Computed values

Task: estimate the rev-vdW-DF2 result for HCHO/Ru(10$\bar{1}$5).
Answer: adsorption-induced change in zero-point energy 0.05 eV, total net Bader charge summed over the adsorbate atoms -0.51 e, work function shift on adsorption at 1 adsorbate per 1.35 nm² 0.05 eV and wavenumber of the stiffest harmonic adsorbate mode 2949 cm-1